rearranged fluorinated hex-La2O3(0001) with F, F-substituted at 5.0 O per nm² (2 F per O), 1.20 nm² cell; r²SCAN+rVV10; shift of the vacuum level from the unmodified surface (against the potential deep in the slab) 0.63 eV
initially bare Ge(100), with buckled dimers (p(2×2)), after adsorbing 6.3 S per nm², 1.28 nm² cell; HSE06//r²SCAN+rVV10 (remark: a rebuilt layer, which a real surface needn't reach; r2SCAN+rVV10 missed its lab check on level shifts); shift of the vacuum level from the unmodified surface (against the potential deep in the slab) 0.88 eV